{"formula": "Ba3Rh4Ge16", "sg": "I4/mmm", "case": "r2SCAN structure", "xc": "r²SCAN+SOC", "Sharvin conductance per unit area through the (001) plane [×10¹⁵ S/m²]": 0.229, "Sharvin conductance per unit area through the (100) plane [×10¹⁵ S/m²]": 0.355, "Sharvin conductance per unit area through the (110) plane [×10¹⁵ S/m²]": 0.348, "Sharvin conductance per unit area through the (101) plane [×10¹⁵ S/m²]": 0.347, "Sharvin conductance per unit area through the (111) plane [×10¹⁵ S/m²]": 0.345}
{"formula": "YRh2", "sg": "Fd-3m", "case": "r2SCAN structure", "xc": "DFT (r2SCAN)", "Sharvin conductance per unit area through the (001) plane [×10¹⁵ S/m²]": 0.463, "Sharvin conductance per unit area through the (110) plane [×10¹⁵ S/m²]": 0.457, "Sharvin conductance per unit area through the (111) plane [×10¹⁵ S/m²]": 0.447}